First-principles data

## BeIn₂SiN₄ (I4̄2m, no. 121)
DFT-PBEsol results
electron effective mass m*: 0.19 mₑ

## silver gallium telluride (I4/mcm, no. 140)
DFT-PBEsol results
near-Fermi-level density of states (DOS, window half-width ≈ 0.2 eV): 0.182 states/eV per atom

## Ni₃Sb₂ (Ibam, no. 72), at the lattice parameters of Pd₃Sb₂
DFT-r2SCAN results
near-Fermi-level density of states (DOS, window half-width ≈ 0.2 eV): 0.538 states/eV per atom

## Ru₃Ge (Pm3̄m, no. 221)
DFT-r2SCAN results
density ρ: 11.02 g cm⁻³
mean NN distance: 2.715 Å
unit-cell parameter a: 3.840 Å
mean distance between the ruthenium site and the 12 closest atoms: 2.715 Å

## ZrGaMg₂ (I4/mmm, no. 139)
RPA@r²SCAN results
formation energy: -0.12 eV/atom

## Mg2Pt9Ir (P4/mmm)
optB86b-vdW results
V/N: 15.2 Å^3/atom

## TaGaO₂ (R3̄m, no. 166)
SG4 results
V/N: 12.6 Å^3/atom

## TiTa₂Mo (F4̄3m, no. 216)
PET-OMat-S (machine-learned potential) results
Voigt–Reuss–Hill shear modulus: 18.08 GPa
Young's modulus E in the Hill approximation: 52.42 GPa
E − E(Immm): 64.87 meV per atom
ν_H: 0.449
polycrystalline longitudinal elastic wave velocity v_l: 4.010 km s⁻¹
speed of sound (shear waves, polycrystal): 1.216 km s⁻¹

## ordered Si₀.₄Ge₀.₆ (R3m, no. 160), under an applied pressure of 4.5 GPa
Tersoff (force field) results
V/N: 20.5 Å^3/atom

## CoPtIr₂Ge₂Si₆ (Pm, no. 6)
r²SCAN+SOC results
near-Fermi-level density of states (DOS, window half-width ≈ 0.4 eV): 0.269 states/eV per atom

## V2S5 (Pmmn)
vdW-DF-C09 results
V/N: 23.1 Å^3/atom

## Sc₃P₂Bi (P6₃/mmc, no. 194), under uniaxial strain of -4.5% in the [0001] direction, other dimensions fixed
DFT-PBEsol results
E_strain: 20.15 meV per atom
stress along the uniaxial loading direction (positive for tension): -7.114 GPa

## ordered Pd₅Se₀.₅S₃.₅ (P1, no. 1), under uniaxial strain of +2% in the [010] direction, other dimensions fixed
DFT-HSE06 results
computed bandgap energy: 0.00 eV

## Fe₅In₂Si (Fmmm, no. 69), at the lattice parameters of Fe₅Al₂Si
DFT-PBEsol results
computed bandgap energy: 0.00 eV

## CaTiCl₆ (R3̄, no. 148)
SevenNet-l3i5 (machine-learned potential) results
V/N: 26.5 Å^3/atom

## HfMnCrO₆ (P312, no. 149), at the lattice parameters of TiMnCrO₆
SCAN+rVV10 results
near-Fermi-level density of states (DOS, window half-width ≈ 0.2 eV): 0.351 states/eV per atom
spin polarization near the Fermi level: 100 %
maximum atom-resolved spin moment: 2.674 μB

## Hf₆CSb (R3̄, no. 148)
r²SCAN+SOC results
computed bandgap energy: 0.00 eV

## In₅N₂PAs₂ (R3m, no. 160)
DFT-HSE06 results
remark: doubtful: it includes the strain energy of another functional's geometry
formation energy: 0.03 eV/atom

## TaTiCo₃Al₃ (Pmm2, no. 25)
DFT-PBEsol results
lowest Γ-point phonon frequency excluding acoustic modes (imaginary reported as negative): 46.13 1/cm

## Ag₂IrI₆ (R3̄, no. 148)
rVV10 results
V/N: 32.5 Å^3/atom

## Zr₂OsCo (R3̄m, no. 166)
DFT-HSE06 results
remark: not the ground state
total magnetic moment per atom: 0.00 μB per atom

## FeRu₃ (I4/mmm, no. 139)
DFT-r2SCAN results
remark: not the ground state
density ρ: 11.28 g cm⁻³
mean NN distance: 2.634 Å
unit-cell parameter a: 3.725 Å
length of lattice vector c: 7.617 Å
mean distance between the ruthenium site and the 12 closest atoms: 2.654 Å

## Gd2Si2O7 (C2/m)
LDA+U results
total magnetic moment per atom: 1.27 μB per atom

## BaNbAs2 (P63/mmc)
DFT-r2SCAN results
formation energy: -0.87 eV/atom